Calculated properties

interstitial oxygen near the interface between amorphous HfO2 and the underlying amorphous SiO2, within amorphous HfO2, 5.3 Å off interface 1, attached to 2 O in charge state q = +2, to 3 Hf in charge state q = -2 / r²SCAN (remark: one site in one model; the defect moves or rebonds away from this site; not converged with the cell's size; the same calculation in HSE06 missed its lab check) / effective correlation energy U_eff at charge state +1 -0.32 eV / effective correlation energy U_eff at charge state 0 1.16 eV / effective correlation energy U_eff at charge state -1 -0.77 eV
O interstitial near SiO2 on polar-face 4H-SiC, 3.9 Å from interface 2 on the amorphous SiO2 side, C face (000-1) of 4H-SiC, q = 0: 2 Si bonds, q = -2: 2 Si bonds / HISS (remark: one site in one model; includes a wider rearrangement of the stack; its rebonding leaves an atom further out short of a bond; the defect moves or rebonds away from this site; not converged with the cell's size; its depth differs with its charge; the same calculation in HSE06 missed its lab check) / effective correlation energy U_eff at charge state -1 0.43 eV
vacant Al site near the interface of Si3N4 on both polar faces of Al0.25Ga0.75N, interface 1 (Si3N4 against metal-polar (0001) Al0.25Ga0.75N), 5.8 Å into Al0.25Ga0.75N, bonded to 4 N / r²SCAN (remark: one site in one model; not converged with the cell's size; the same calculation in HSE06 missed its lab check) / effective correlation energy U_eff at charge state -2 0.50 eV
O interstitial in 1:4:1 (In:Ga:Zn) amorphous In-Ga-Zn oxide, site hosting a peroxo group at defect charge 0, one O having Ga neighbors at 1.92 and 1.95 Å, its partner Ga at 2.03 Å and Zn at 2.06 Å / HISS (remark: a learned potential made the glass; not checked against measurements, and a related check on crystals missed; a single hole may be bound too weakly; one site in one model; includes a lasting rearrangement of the glass) / effective correlation energy U_eff -0.80 eV
near-interface Ga vacancy, SiO2 on (1-100) GaN, 1.5 Å inside the GaN layer from interface no. 2, 4-fold N coordination / r²SCAN (remark: one site in one model; not converged with the cell's size; the same calculation in HSE06 missed its lab check) / effective correlation energy U_eff at charge state -2 0.85 eV
O vacancy close to the Si(001)/SiO2 interface, interface 2, depth 3.1 Å into a-SiO2, 2 silicon neighbors / r²SCAN (remark: one site in one model; the carrier is trapped on other atoms nearby; its rebonding leaves an atom further out short of a bond; the defect moves or rebonds away from this site; not converged with the cell's size; the same calculation in HSE06 missed its lab check) / effective correlation energy U_eff at charge state +1 -0.86 eV
an O vacancy near the interface of SiO2 on Si0.75Ge0.25(110) strained to Si, 2.4 Å into the amorphous SiO2 from interface 1, at a site bonded to 2 Si / r²SCAN (remark: one site in one model; not converged with the cell's size; the same calculation in HSE06 missed its lab check) / effective correlation energy U_eff at charge state +1 -2.66 eV
As replacing Ga near the interface between an Al2O3 overlayer and In0.5Ga0.5As(110), 9.1 Å into the In0.5Ga0.5As from interface 2, lower (110) In0.5Ga0.5As surface against Al2O3, 4 As nearest neighbours / HSE06 (remark: one site in one model; this method missed its lab check) / effective correlation energy U_eff at charge state +1 0.35 eV